We ran r2SCAN+rVV10 on a N3≡Ga• dangling bond near the SiO₂/Al₀.₂₅Ga₀.₇₅N polar-face interfaces (0.6 Å into the Al0.25Ga0.75N from interface 1, the metal face, (0001), of Al0.25Ga0.75N against SiO2, total charge 0, reaction: among the atoms of Ga-H + HF, a step that breaks Ga-H and O-H and forms Al-F, Ga-O, Ga-O and H-H) (remark: one path at one site in one model; may include a change elsewhere in the stack; not checked against measurements) and found that its ΔE_IS relative to a lone neutral passivated DB and HF gas is -1.41 eV and its final-state energy relative to the isolated neutral passivated site and gas-phase HF is -0.93 eV. We ran r2SCAN+rVV10 on an unsaturated bond on a Si atom bonded to three C atoms, close to the interface of SiO₂ on 4H-SiC(11-20) (0.8 Å into the 4H-SiC from interface 1, total charge 0, reaction: Si-H + HF → Si-F + H2) (remark: one path at one site in one model; not checked against measurements) and found that its ΔE_IS relative to a lone neutral passivated DB and HF gas is -0.41 eV, its energy of the transition state with respect to a lone neutral passivated site and a free HF molecule is 1.54 eV, its final-state energy relative to the isolated neutral passivated site and gas-phase HF is 0.13 eV and its ΔE(∞), reactants and products each at infinite separation is -1.30 eV.